Q: What does RS-DDH give for Tl2HSBr (space group P21/m, monoclinic)?
A: The calculated minimum direct band gap is 2.763 eV.

Q: What does MACE-MPA-0+D3(BJ) (machine-learned potential) give for Al2Na2OSe3 (space group C2, monoclinic)?
A: The shear modulus (VRH average) is 16.78 GPa, the isotropic Young's modulus in the Voigt–Reuss–Hill (VRH) scheme is 43.98 GPa, the Voigt-Reuss-Hill Poisson ratio ν_VRH is 0.311, the longitudinal wave speed cL in a polycrystal is 4.218 km s⁻¹, the transverse elastic wave velocity in the polycrystal is 2.211 km s⁻¹ and the Debye temperature from elastic constants is 265.4 K.

Q: What does DFT (r2SCAN) give for AlPtGe (space group F-43m, cubic)?
A: The E_form is -0.69 eV per atom.

Q: What does hybrid DFT (HSE06) give for rock-salt TaC (space group Fm-3m)?
A: The E_form is -0.74 eV per atom.
When it is measured, the formation enthalpy is -143.6 kJ/mol (298 K).

Task: estimate the DFT (PBEsol) result for Mg2SiO4 (magnesium orthosilicate) (space group Fd-3m, cubic) (+3% uniaxial strain along [111], other dimensions held).
Answer: elastic strain energy 8.626 meV atom⁻¹ and axial stress under uniaxial loading (tensile positive) 10.09 GPa

Q: What does BEEF-vdW give for Bi2EuNa3S6 (space group C2/m, monoclinic)?
A: The magnetization M is 0.50 μB per atom.

Task: estimate the DFT (r2SCAN) result for Ir3CoTi2 (space group R-3m, rhombohedral).
Answer: E_form -0.44 eV per atom

Task: estimate the DFT (r2SCAN) result for tetragonal lanthanum vanadate (space group I41/amd, tetragonal).
Answer: calculated minimum direct band gap 3.475 eV